According to r2SCAN+U, MgNiGe2O6 in No. 15 (remark: without LO-TO splitting) has a top zone-centre optical mode of 840 1/cm. At the r2SCAN+rVV10 level, Rb2AgTaS4 in Fddd (remark: without LO-TO splitting) shows a top zone-centre optical mode of 430 1/cm. According to r2SCAN+rVV10, tetragonal thallium monoselenide (remark: without LO-TO splitting) has a top zone-centre optical mode of 197 1/cm. At the r2SCAN level, the potassium calcium ruthenium oxide K3Ca2RuO6 in No. 12 (remark: without LO-TO splitting) shows a top zone-centre optical mode of 583 1/cm.